DFT results

- Pb3Zn5S8 in P3m1, trigonal: r2SCAN meta-GGA (remark: doubtful: the gap is so narrow that the bands may be inverted) CBM effective mass 1.81 m_0
- ordered GeS0.25Se0.75 in Pm, monoclinic, +2% strain along [010], no Poisson relaxation: DFT-LDA (remark: doubtful: it relaxed to a cell whose proportions differ from the given one's by over 8%) CBM effective mass 0.20 m_0
- LuBiC3N6 in R3, +2% biaxial strain in the (0001) plane, other dimensions held: HSE06 hybrid DFT (remark: doubtful) CBM effective mass 1.31 m_0
- LiCdAlTe3 in Cm: DFT-LDA CBM effective mass 0.17 m_0
- Cs2NiBr5 in P4/mmm: DFT (PBEsol) (remark: doubtful: the gap is so narrow that the bands may be inverted) CBM effective mass 1.08 m_0
- C3H3BrN2O3 in P2_1/m, monoclinic, under biaxial strain of +0.5% in the (100) plane: r2SCAN+D3(BJ) CBM effective mass 4.54 m_0
- ordered Ga0.5Al0.5Se in P-6m2, hexagonal, under biaxial strain of -1% in the (0001) plane: rev-vdW-DF2 CBM effective mass 0.55 m_0
- C7H7IN2S in P-1, triclinic, under 2 GPa: HSE06+D3 CBM effective mass 2.43 m_0
- C7H5Br2NO2 in P-1, triclinic, under 1 GPa: r2SCAN+D3(BJ) (remark: doubtful) CBM effective mass 5.22 m_0
- Ba2AgSbO6 in I4/m: HLE17 (remark: doubtful) CBM effective mass 3.06 m_0
- BaLi2O2 in I4_1/amd, tetragonal: DFT (PBEsol) CBM effective mass 0.42 m_0
- ordered Mg0.5Hg0.5S0.25Se0.75 in P3m1, trigonal: r2SCAN meta-GGA CBM effective mass 0.09 m_0